Simulation summary

formula & symmetry & functional & result \\
\hline
CoHfCl6 & P-31c & r2SCAN+U+rVV10 & computed minimum direct energy gap 3.33 eV \\
BaCuSF & P4/nmm & DFT-r2SCAN & ρ_calc 5.51 g/cm3; energy above the convex hull of competing phases -11 meV/atom; cohesive energy per atom 4.72 eV/atom \\